First-principles data

DFT-r2SCAN predicts that Sn₂SrSb₂As₄ in P-3m1 has a bulk modulus of 42 GPa.

DFT-r2SCAN predicts that MoBa₂N₃ in Cmce has an energy of formation of -1.00 eV/atom.

DFT-r2SCAN gives Ti₂Sc₂N₃ in C2/m an energy of formation of -1.83 eV/atom.

DFT-r2SCAN gives IrBa₃O₆ in P2₁/c a gain of a spin spiral over the lowest collinear order of 0.6 meV per magnetic atom, a period of the spin spiral of 23 Å, an angle from collinear of the spiral's nearest spins that turn of 49 ° and a twist of the spin spiral of 159 ° per nm.

DFT-r2SCAN gives FeZrP in P-62m a volume of 14.5 Å³/atom.

r2SCAN+rVV10 predicts that MnLi₄Te₃ in P-3m1 has a density of 3.93 g/cm³, an energy above competing phases of 35 meV/atom and a cohesive energy of 3.17 eV/atom.

DFT-r2SCAN predicts that NbPdZn2 in P4/mmm has a density of 9.19 g/cm³, an energy above competing phases of 42 meV/atom, a cohesive energy of 3.72 eV/atom and a states at Fermi level of 0.32 per eV per atom.

DFT-r2SCAN gives RuCaGe₂ in P2₁/m (NM calculation) a calculated band gap of 0.00 eV.

HSE06+D3 gives hematite (iron(III) oxide) a calculated band gap of 3.42 eV. Experiment gives it a band gap of 2.2 eV (α, pure).

DFT-r2SCAN predicts that Sn₃Ru₆WLu₂ in Immm has a density of 12.51 g/cm³, an energy above competing phases of -39 meV/atom, a cohesive energy of 5.76 eV/atom and a states at Fermi level of 0.03 per eV per atom.

r2SCAN+rVV10 gives BiTlLi₂ in P6₃/mmc a calculated band gap of 0.00 eV.

DFT-r2SCAN gives AgRuV₂ in P4/nmm a volume of 14.4 Å³/atom.

DFT-r2SCAN gives Mn2FeIr in P4/mmm a density of 11.22 g/cm³, an energy above competing phases of 52 meV/atom, a cohesive energy of 4.82 eV/atom and a states at Fermi level of 0.67 per eV per atom.

DFT-r2SCAN predicts that Ga₄Mg₄AgK₂NOF₂₄ in Pm has a net moment of 0.00 μB/atom.

r2SCAN+rVV10 predicts that ScSbS3 in I4/mmm has a calculated band gap of 0.00 eV.

r2SCAN+U gives TaMnBaO₅ in C2/m a net moment of 0.00 μB/atom.